Computed values

Pu4C2Cl5 in Immm by r2SCAN => states at the Fermi level 0.47 per eV per atom
Cu2NpO4 in C2/m by r2SCAN => net magnetic moment 0.1 μB/atom
monoclinic Cs₃TlCe₂S₆ in C2/m by r²SCAN+rVV10 => formation energy -1.7 eV/atom
rhombohedral Sr₂Hf₇O₁₆ in R3̄ by r²SCAN with spin–orbit coupling => r2SCAN gap with the coupling 5.01 eV
trigonal K₂PdAs₂Se₆ in P3̄ by r²SCAN+rVV10 => electrons per atom (filled shells, K 3p) 6.0, band centre from the valence band top (filled shells, K 3p) -13.85 eV, electrons per atom (filled shells, Pd 4d) 8.7, band centre from the valence band top (filled shells, Pd 4d) -4.00 eV, electrons per atom (filled shells, As 4s) 1.8, band centre from the valence band top (filled shells, As 4s) -10.60 eV
rhombohedral Hf₂Te₃ in R3̄ by r²SCAN+rVV10 => interband ε2 (0.5 eV) 20, interband ε2 (0.75 eV) 25, interband ε2 (1 eV) 19, interband ε2 (1.25 eV) 14, interband ε2 (1.5 eV) 11, interband ε2 (2 eV) 9.1
TiVGeC in P-6m2 by r2SCAN => log moment slope with log volume 5.20, hydrostatic bulk modulus 175 GPa
ZnVMoO4 in C2/c by r²SCAN+U => largest spin moment within a sphere 1.69 μB, mean spin splitting in the top 1 eV of filled states 0.067 eV, mean spin splitting in the bottom 1 eV of empty states 0.093 eV, best other order less best altermagnet 14 meV per magnetic atom